Compound & Symmetry & System & Functional & Remark & Electron effective mass [m_e] & experimental value \\
\hline
orthorhombic As1 K1 Se3 & Immm, No. 71 & - & DFT-r2SCAN & - & 0.45 & - \\
triclinic Cl7 Sc1 Se1 & P1, No. 1 & in the AlSeCl$_{7}$ lattice & SG4 & doubtful & 3.08 & - \\
monoclinic Mg1 O4 Sr1 & C2, No. 5 & +1% biaxial strain parallel to (100) & WC & - & 1.35 & - \\
AuCl3 & P21/c & +1% biaxial strain in the (001) plane & r2SCAN+D3(BJ) & - & 2.03 & - \\
monoclinic O2 Si1 & Cc, No. 9 & -0.75% biaxial strain parallel to (001) & DFT-HSE06 & - & 0.56 & O2 Si1 (amorphous): electron mass = 0.5 m_e (film, tunnelling effective mass, thermally grown thin oxide, Fowler-Nordheim tunnelling) \\
C14H4Se12 & P21 & - & HSE06+D3 & doubtful: two programs disagree under rVV10 & 3.74 & - \\
orthorhombic Al1 Ga1 K4 Li2 P4 & I222, No. 23 & - & DFT-r2SCAN & - & 0.68 & - \\
rhombohedral Be1 Mg3 S2 Te2 & R3m, No. 160 & - & HISS & - & 0.27 & - \\
InAlBP3 & Imm2 & - & DFT-PBEsol & - & 0.34 & - \\
orthorhombic La3 Nb1 O7 & Pnma, No. 62 & -2.4% biaxial strain parallel to (100) & optPBE-vdW & doubtful & 1.68 & - \\
rhombohedral C1 K1 N1 & R3m, No. 160 & at 5 GPa & DFT (LDA) & - & 0.73 & - \\
Tl4SiGeS10 & P1 & - & DFT-HSE06 & - & 0.27 & - \\